Q: What does r²SCAN give for Y3Mg3CuAgAl [P-6]?
A: The Y 4d projected DOS at the Fermi level (states/eV per Y atom) is 1.32, the Cu 3d projected DOS at the Fermi level (states/eV per Cu atom) is 0.070, the Ag 4d projected DOS at the Fermi level (states/eV per Ag atom) is 0.049 and the Al 3p projected DOS at the Fermi level (states/eV per Al atom) is 0.57.